formula & case & method & d_min(C_molecule–H_inhibitor) [Å] & h(Co) of the precursor above the uppermost heavy atom of the unperturbed layer [Å] & net molecular charge in the adsorbed state (Bader partitioning) [e] \\
\hline
clean Cu(111) surface & Co(CO)3(NO) adsorbed on a full inhibitor layer of aniline (bound by aniline → C6H6N* + ½ H2; 5.4 per nm²), less one molecule per cell,, 1.48 nm² cell & r2SCAN+rVV10 & 2.73 & 3.8 & -0.01 \\